First-principles data

Calculations on an ultrathin sheet of HfZrSe10 (biaxially strained in plane by +0.5%) with DFT (LDA) yield a work function of 5.24 eV.